Computed values

Task: estimate the PET-MAD-S 1.6 (machine-learned potential) result for a (010) slab of Mg2Ir2Al in Immm (5.6 Å thick film).
Answer: surface energy 2.16 J/m²